DFT results

LDA run on Mn₅Au [Cmmm] (remark: doubtful: it includes the strain energy of another functional's geometry) finished: enthalpy of formation = 0.61 eV per atom
PBEsol run on NaBe₂Zn₂P₃ [R3m], R3m order with 67% unlike pairs finished: Hill-averaged shear modulus GH = 37.01 GPa, aggregate Young's modulus Y (VRH) = 92.30 GPa, highest Γ-point phonon frequency of the simulation cell = 621.3 cm^-1, median energy of optical excitations = 4.137 eV, total energy minus that of the R-3m configuration in which 67% of pairs are unlike = -24.56 meV/atom, Hill-averaged Poisson ratio = 0.247
r2SCAN+D3(BJ) run on Bi₃SbSeTe₅ [Pm], +0.5% biaxial strain in the (001) plane finished: energy relative to the unstrained structure = 0.356 meV/atom, average in-plane normal stress (+ tensile, − compressive) = 0.351 GPa
r2SCAN+SOC run on AuCuZn2 [Pmmn] finished: electronic density of states near the Fermi level (within about 0.2 eV) = 0.264 states/eV per atom
PBEsol run on CaTiCl₆ [R-3] finished: elastic constant C33 = 38.80 GPa, elastic constant C44 = 18.89 GPa, Hill-averaged Poisson ratio = 0.231, longitudinal wave speed cL in a polycrystal = 3.719 km/s, speed of sound (shear waves, polycrystal) = 2.200 km/s, θD^el = 249.6 K
r2SCAN+rVV10 run on CaSnO3 [R-3] finished: median energy of optical excitations = 9.615 eV
PBEsol run on Ag4Ge2S4TeSe [Cm], +2% biaxial strain in the (001) plane, other dimensions held (remark: doubtful: the gap is so narrow that the bands may be inverted) finished: average electron effective mass = 0.06 m_e
r2SCAN+D3(BJ) run on CH₃N₃O₂Se [P-1] finished: ρ_calc = 2.399 g cm⁻³, nearest-neighbor distance averaged over all atoms = 1.267 angstrom, cell parameter a = 5.727 angstrom, lattice constant b = 6.024 angstrom, c-axis length = 7.581 angstrom, average nearest-neighbor distance at the 2-coordinate Se site = 1.611 angstrom
rVV10 run on C₅H₈Te₃ [C2/c] finished: harmonic average of the effective mass of holes over crystal directions = 1.019 m_e
PBEsol+DMFT run on Mo3MnSn2C2 [P3m1], on the lattice of Mo3MnGa2C2 finished: calculated E_gap = 0.00 eV
PBEsol run on NbTa2SiC4 [P3m1] finished: average volume per atom = 13.0 Å³ per atom
PBEsol run on Ti2NbNi3Cu3Al3 [Imm2], at 10 GPa finished: electronic density of states near the Fermi level (within about 0.4 eV) = 0.362 states/eV per atom
r2SCAN run on ordered MgS₀.₅Se₀.₂₅Te₀.₂₅ [P4/mmm] finished: average volume per atom = 20.6 Å³ per atom
PBEsol run on Fe₄CoRh [F-43m] (remark: without LO-TO splitting) finished: highest-frequency Γ mode without LO–TO splitting = 427 cm^-1
PBEsol run on CaGa4O7 [C2/c], +2.4% uniaxial strain along [100], other dimensions held (remark: doubtful) finished: harmonic average of the effective mass of holes over crystal directions = 1.682 m_e
AK13 run on Cd3ZnHg2O6 [C2/c] finished: average electron effective mass = 0.48 m_e
PBEsol run on yttrium gallium garnet (Y₃Ga₅O₁₂) finished: ρ_calc = 5.820 g cm⁻³, nearest-neighbor distance averaged over all atoms = 1.936 angstrom, cell parameter a = 12.26 angstrom, average nearest-neighbor distance at the 8-coordinate Y site = 2.376 angstrom [measured: density = 5.79 g/cm³ (garnet, single crystal, 298 K), a = 12.277 Å (cubic)]
r2SCAN run on MgGaBSe₂STe [P1] finished: average volume per atom = 24.0 Å³ per atom
r2SCAN+rVV10 run on SiBi₄Te₇ [P-3m1], +0.75% biaxial strain in the (0001) plane finished: strain perpendicular to the (0001) plane = -0.792 %
mBEEF run on PtAgF₆ [R-3] finished: calculated E_gap = 0.00 eV
optPBE-vdW run on Rh5Cu [P-3m1] finished: average volume per atom = 13.9 Å³ per atom
sX-LDA run on ordered Sn₀.₂₅Ge₀.₁₂₅Si₀.₆₂₅ [Amm2] finished: calculated minimum direct energy gap = 0.426 eV
PET-OMat-S (machine-learned potential) run on Ta₈Ni₃Pt [I4₁22] finished: K0 = 212 GPa
r2SCAN run on PtP [R-3m], -1.5% biaxial strain in the (0001) plane finished: calculated E_gap = 0.00 eV